* non-crystalline AsSeS (atomic ratio As:Se:S = 33:53:14): r²SCAN+rVV10 (remark: a learned potential made the glass) mass per unit volume 4.146 g/cm3, Young modulus 13.5 GPa, average CN 2.33, average bond length 2.383 Å, ΔEf -0.0190 eV/atom